Computed values

Crystal & Space group & Theory & Average first-shell bond length around the Ga site [Å] \\
\hline
Ga4Se3Te3 & C2 & DFT (PBEsol) & 2.524 \\